First-principles data

Q: What does r2SCAN give for Co4Pt in I4/m?
A: The theoretical energy band gap is 0.0 eV.

Q: What does HSE06 give for BaPb3Sb2O in I4mm?
A: The theoretical energy band gap is 0.4 eV.

Task: estimate the HISS result for Ti3MoIr2 in Cmmm (+1% biaxial strain in the (001) plane, other dimensions held).
Answer: theoretical energy band gap 0.0 eV

Task: estimate the LDA result for ordered Ga0.2Al0.8N in Imm2 (+1% uniaxial strain along [100], other dimensions held).
Answer: theoretical energy band gap 3.2 eV

Task: estimate the evGW0@r2SCAN result for CsBiIn2Br6 in R3.
Answer: theoretical energy band gap 4.2 eV

Q: What does PBEsol give for Cs2Mg2Si2O7 in P-31m?
A: The theoretical energy band gap is 4.4 eV.

Task: estimate the BLYP result for Ga2BAlN3P in Pm.
Answer: theoretical energy band gap 0.8 eV

Task: estimate the HISS result for Zr2AgIn in P4/mmm.
Answer: theoretical energy band gap 0.0 eV